First-principles data

clean molybdenum (110) versus OH-terminated amorphous SiO2 (4.1 OH/nm²), initial uptake of tricarbonyl(cycloheptatriene)molybdenum after the inhibitor butylphosphonic acid (100 Pa; a layer with a one-molecule gap in each cell wherever it stays), precursor partial pressure 10 Pa by transition-state theory on rev-vdW-DF2//r2SCAN+rVV10 (no better than guessing on published processes) (remark: this method missed its lab check on sticking probabilities; first steps on ideal surfaces, not a film's selectivity; one patch of a glass that a learned potential made; the slab has a lower form; this approach missed its lab check on selectivity; uptake on Mo(110) may be too low; uptake on SiO2 may be too high) -> log10 of the ratio of the uptake rate on Mo(110) to that on SiO2 at 150 °C -48.2, log10 of the ratio of the uptake rate on Mo(110) to that on SiO2 at 250 °C -39.7